Simulation summary

Within DFT-r2SCAN, Ca1 Ir3 P2 (C2/m) is found to have a states at the Fermi level per eV per atom of its element (Ca 3d) of 0.16, a states at the Fermi level per eV per atom of its element (Ir 5d) of 0.36 and a states at the Fermi level per eV per atom of its element (P 3p) of 0.17.

Within DFT-r2SCAN, Au4 Ca1 In2 Zn1 (R-3m) is found to have a reflectance (450 nm) of 76 %, a reflectance (550 nm) of 71 %, a reflectance (633 nm) of 69 % and a reflectance (650 nm) of 70 %.

Within r²SCAN+U, Cr1 F6 Nb1 (P-1) is found to have a mean Bader basin volume (Cr) of 10.6 Å³, a mean Bader basin volume (Nb) of 10.4 Å³ and a mean Bader basin volume (F) of 15.6 Å³.

Al2 Au3 In1 Pd3 (P-62m) was studied in DFT-r2SCAN, where its plasma frequency equals 5.44 eV, its rms Fermi velocity equals 9.04 ×10⁵ m/s, its resistivity times mean free path equals 15.9 ×10⁻¹⁶ Ω m², its lowest plasma frequency equals 5.29 eV, its highest plasma frequency equals 5.73 eV and its resistivity times mean free path along best axis equals 13.3 ×10⁻¹⁶ Ω m².

MnFeB (Pnma) was studied in DFT-r2SCAN, where its states at the Fermi level per eV per atom of its element (Mn 3d) equals 0.41, its states at the Fermi level per eV per atom of its element (Fe 3d) equals 0.46 and its states at the Fermi level per eV per atom of its element (B 2p) equals 0.13.

Within r²SCAN shifted to the HSE06 gap, As1 H1 Hg1 O5 Zn1 (Pnma) is found to have a refractive index at long wavelengths of 1.90, an electronic permittivity of 3.60, a refractive index at 589 nm of 1.94, a birefringence at long wavelengths of 0.095, a birefringence at 589 nm of 0.103 and a Abbe number of 33.

Within DFT-r2SCAN, Ti3AlN (Pm-3m) is found to have a plasma frequency of 2.11 eV, a rms Fermi velocity of 1.77 ×10⁵ m/s and a resistivity times mean free path of 21.0 ×10⁻¹⁶ Ω m².

Ba4 N1 Pd1 (C2/m) was studied in r²SCAN+rVV10, where its electrons per atom (filled shells, Ba 5p) equals 6.0, its band centre from the Fermi level (filled shells, Ba 5p) equals -14.10 eV, its electrons per atom (filled shells, Pd 4d) equals 9.7, its band centre from the Fermi level (filled shells, Pd 4d) equals -3.22 eV, its electrons per atom (filled shells, N 2p) equals 4.7 and its band centre from the Fermi level (filled shells, N 2p) equals -1.95 eV.

Within DFT-r2SCAN, UPuN2 (R-3m) is found to have a formation energy of -1.57 eV/atom.

Within DFT-r2SCAN, Cu1 Rh4 Sb3 Sr2 (P-4m2) (remark: metallic, and in good metals electrons carry most of the heat) is found to have a bulk over shear modulus of 3.44, a longitudinal sound speed of 4.30 km/s, a transverse sound speed of 1.97 km/s, a mean sound speed of 2.22 km/s, a Debye temperature of 240 K and a minimum lattice thermal conductivity of 0.60 W/(m K).

Within r²SCAN+rVV10, Cd(SH)I (Pmn21) is found to have an electron density of states mass of 0.28 m_e, an effective density of conduction states at 300 K of 3.7e+18 per cm³, a distance to the next conduction band of 1.83 eV, a hole mass of 0.81 m_e, a hole density of states mass of 1.3 m_e and an effective density of valence states at 300 K of 3.7e+19 per cm³.

Within DFT-r2SCAN, Nb3Al3N (Fd-3m) is found to have a permittivity at 633 nm (ε1) of 7.4 and a permittivity at 633 nm (ε2) of 29.

Within DFT-r2SCAN, Ca2 Ni1 Zn1 (Amm2) is found to have a formation energy of -0.17 eV/atom.

Si2 Te2 Zr5 (Cmce) was studied in DFT-r2SCAN, where its reflectance (450 nm) equals 43 %, its reflectance (550 nm) equals 45 %, its reflectance (633 nm) equals 51 % and its reflectance (650 nm) equals 51 %.

O1 Sn1 Ti3 (Cmcm) was studied in DFT-r2SCAN, where its field gradient Vzz (Sn) equals 18.9 ×10²¹ V/m², its field gradient's asymmetry (Sn) equals 0.26, its field gradient Vzz (O) equals -1.36 ×10²¹ V/m², its field gradient's asymmetry (O) equals 0.38, its quadrupole coupling size (O) equals 0.841 MHz and its highest NQR line (O) equals 0.246 MHz.

Hg1 K1 Rb1 Se1 (F-43m) was studied in DFT-HSE06, where its calculated least direct gap equals 2.65 eV, its calculated band gap with spin-orbit coupling equals 2.40 eV and its calculated least direct gap with spin-orbit coupling equals 2.40 eV.

Within DFT-r2SCAN, BaCo2P2 (P3221) is found to have an electron mass (in the ab plane) of 1.2 m_e and an electron mass (along c) of 0.61 m_e.

Within DFT-r2SCAN, Fe3 Mo1 (Fm-3m) is found to have a plasma frequency of 4.53 eV, a rms Fermi velocity of 4.10 ×10⁵ m/s, a resistivity times mean free path of 10.7 ×10⁻¹⁶ Ω m² and a spin polarisation of current of -3 %.

Within DFT-r2SCAN, Co3 Fe3 Si2 (Pmmm) is found to have a formation energy of -0.32 eV/atom.

Within DFT-r2SCAN, Al6 Au1 Pd5 (Cmmm) is found to have a colour CIELAB (L*) of 67, a colour CIELAB (a*) of 20, a colour CIELAB (b*) of -6 and a colour CIELAB (C*) of 21.

BiMnFeCmO6 (P21) was studied in r²SCAN+U, where its mean Bader basin volume (Bi) equals 16.5 Å³, its mean Bader basin volume (Mn) equals 6.7 Å³, its mean Bader basin volume (Fe) equals 8.7 Å³, its mean Bader basin volume (Cm) equals 16.1 Å³ and its mean Bader basin volume (O) equals 11.6 Å³.

Be1 Br4 In1 Rb1 (P21/m) was studied in r²SCAN+rVV10, where its nearest neighbours (Be–Br) equals 2.18 Å, its nearest neighbours (In–Br) equals 3.22 Å and its nearest neighbours (Rb–Br) equals 3.34 Å.

ZrPt5Sb (P4/mmm) was studied in DFT-r2SCAN, where its electrons per atom (filled shells, Zr 4d) equals 2.9, its band centre from the Fermi level (filled shells, Zr 4d) equals -4.19 eV, its electrons per atom (filled shells, Pt 5d) equals 9.0, its band centre from the Fermi level (filled shells, Pt 5d) equals -3.89 eV, its electrons per atom (filled shells, Sb 5s) equals 1.6 and its band centre from the Fermi level (filled shells, Sb 5s) equals -10.68 eV.

Co3 O8 Te1 (R-3m) was studied in r²SCAN+U, where its volume equals 11.1 Å³/atom.